DFT results

compound & system & theory & rise of the SiH2 (at 145.3 fs) [Å] & rise of the SiH2 (at 178.3 fs) [Å] & rise of the SiH2 (at 214.3 fs) [Å] & rise of the SiH2 (at 253.3 fs) [Å] & rise of the SiH2 (at 296.8 fs) [Å] \\
\hline
Si0.5Ge0.5(100)-(2×1), with one H on each dimer atom, then modified (added HF: 2.4 per nm²) & recoil ejection of SiH2 from the surface, kick along the outward normal to the group SiH2 as a whole, which has 2 Si-Ge bonds to the surface and whose Si lies 2.95 Å below the highest atom, 1.22 nm² cell at 0 K, one trajectory after a recoil of 5.216 eV & r2SCAN molecular dynamics & 3.51 & 4.01 & 4.51 & 5.00 & 5.51 \\